Calculated properties

Formula, Space group, Case, Theory, Remark, Result
AuAl2, #225, C at a vacancy of Au near Au on Al's site, RPBE + defect scattering theory, "not checked against measurements; less reliable, as a host atom has left its site; spin-orbit coupling would change it", Δρ0/c in the dilute limit 15.6 μΩ cm per at.%
TiSi2, #63, "Ti monovacancy adjacent to interstitial C, in a hole beside the vacant site", LAK + defect scattering theory, not checked against measurements, "Δρ0,avg/c in the dilute limit 90.2 μΩ cm per at.%"